| Formula | Space group | Case | Functional | Strain energy [meV per atom] | Uniaxial stress (tension positive) [GPa] |
|---|---|---|---|---|---|
| CdMgZn2Te4 | #25 | +4.5% uniaxial strain along [010] | MACE-MPA-0 (machine-learned potential) | 7.968 | 1.686 |